| Formula | Symmetry | Case | Method | Remark | Density of states within about 0.2 eV of the Fermi level [states/eV per atom] |
|---|---|---|---|---|---|
| ZrCuBaO4 | I4mm, tetragonal | under an applied pressure of 4 GPa | DFT (PBEsol) | doubtful | 0.100 |
| Ga2S2Se | P-3m1 | at 1.5 GPa | DFT (PBE) | - | 0.442 |
| titanium arsenide | P6_3/mmc, hexagonal | - | RPBE | - | 0.472 |
| VTaSe5 | I4mm, tetragonal | - | DFT (r2SCAN) | - | 0.623 |